Simulation summary

Task: estimate the GGA-PBE result for manganese(II) sulfide (No. 166) (uniaxially strained by -0.8% along [0001]).
Answer: net magnetic moment μ 0.00 μB/atom